DFT results

Within GGA-PBEsol, Al5C3N (P63mc) is found to have a lowest q = 0 optical phonon frequency ν$_{opt}$ (minus sign if imaginary) of 80.41 cm-1, a direction-averaged optical dielectric constant of 7.266 and a n$_∞$ (orientational average) of 2.696.